Compound & Space group & Method & Result \\
\hline
C$_{5}$H$_{9}$GdN$_{2}$O$_{8}$ & C222$_{1}$, #20 & r2SCAN+rVV10 & total magnetic moment per atom 0.00 Bohr magnetons per atom \\
In$_{2}$Sn$_{7}$ & P$\bar{3}$1m, #162 & r²SCAN & ρλ product along the least favorable axis 9.65 ×10⁻¹⁶ Ω m² \\
LaAu$_{4}$Al$_{8}$Si & P4mm, #99 & r²SCAN & calculated E$_{g}$^SOC 0.00 eV \\
Fr$_{2}$Li$_{2}$SiO$_{4}$ & P$\bar{1}$, #2 & r2SCAN shifted to the HSE06 gap & n$_{∞}$ 1.74; electronic contribution to the dielectric constant 3.02; index of refraction n for 589 nm light 1.76; Δn(λ → ∞) 0.020; optical birefringence at 589 nm 0.022; Abbe number V$_{d}$ 49 \\
LaY$_{6}$Sc$_{2}$ & P$\bar{6}$2m, #189 & r²SCAN & volume 32.0 Å3/atom \\
SrPt$_{2}$InSb & P2$_{1}$/m, #11 & r²SCAN & volume 23.2 Å3/atom \\
AgSn$_{2}$Sb$_{3}$ & Cc, #9 & HSE & calculated E$_{g}$ 0.00 eV \\
Ca3In3Ga & C2/m & r²SCAN & electron occupation of the 4p subshell per gallium atom 2.7; band center ε_4p − E$_{F}$ of occupied Ga states -2.53 eV \\